Simulation summary

| Crystal | Space group | Case | Method | E_surf [J m-2] |
|---|---|---|---|---|
| PbTi₃(0001) | P6₃/mmc | film thickness 4.7 Å | SevenNet-l3i5 (machine-learned potential) | 0.8 |